Simulation summary

| formula | space group | system | theory | result |
|---|---|---|---|---|
| AlLaGeO₅ | C2/c, No. 15 | F dopant on an O site (FO) (3-fold site), site fraction 1/20 | r2SCAN meta-GGA | calculated largest spacing between adjacent energy levels near the Fermi level 4.088 eV; calculated E_LUMO − E_HOMO 0.000 eV |
| Bi₂HgSn₂ | P4/mbm, No. 127 | (100)-oriented surface, film 12.9 angstroms in thickness | MS0 | calculated band-gap energy 0.00 eV |
| ordered Mg₀.₂₅Cd₀.₅Hg₀.₂₅Te | - | (112̄0)-cut slab, around 9 angstroms thick, outermost tellurium swapped out for sulfur | HSEsol | IP 5.95 eV |
| SiC₂N₄ | Pn3̄m, No. 224 | Cd dopant on a Si site (CdSi), site fraction 1/4 | BLYP | total spin magnetic moment of the cell 1.912 Bohr magnetons; highest spin moment of any atom 0.235 Bohr magnetons |
| Co₂La₆N | C2/m, No. 12 | (010)-oriented surface, film 5.7 angstroms in thickness | r2SCAN meta-GGA | work function φ 2.51 eV |
| Zn₂RbBO₃Br₂ | R32, No. 155 | Ga dopant on a Zn site (GaZn), site fraction 1/8 | HSE06 hybrid DFT | substitution energy E_sub 1.64 eV |
| TiPdSi | P-62m | - | r2SCAN meta-GGA | cell length a 6.411 Å; c-axis lattice parameter 3.730 Å |
| RhIr₂Cr | Amm2, No. 38 | neutral missing Cr atom (VCr) (site 1 of 2), 32 atoms per supercell | r2SCAN meta-GGA | electronic density of states near the Fermi level (within about 0.4 eV) 0.916 states/eV per atom; spin polarization near EF 30.23 %; total spin magnetic moment of the cell 8.173 Bohr magnetons; highest spin moment of any atom 2.458 Bohr magnetons |